According to r2SCAN+rVV10, AgCu$_{2}$Sn in Fm-3m has a density of states within about 0.4 eV of the Fermi level of 0.205 states/eV per atom.